Calculated properties

r2SCAN+D3(BJ) predicts that IrNi3Se8 (P-3m1) has a cell parameter a of 7.173 Å, a unit-cell parameter c of 4.980 Å, a density of 7.483 g/cc, a mean distance to the closest neighbouring atom of 2.393 Å and a mean interlayer distance of 4.980 Å.
PET-OMat-S (machine-learned potential) predicts that SnGe2 (Imma) has a formation energy from the elements of 0.1 eV/atom.
DFT-PBEsol gives a Ti-on-vanadium substitution in V2WFe (Fm-3m) (site fraction 1/16) an energy of substitution of -0.2 eV.
DFT-PBEsol gives a neutral missing Pt atom in Y4PtAl3 (Pmm2) (32-atom host supercell, chemical potentials taken from the elemental phases) a formation enthalpy of 3.3 eV.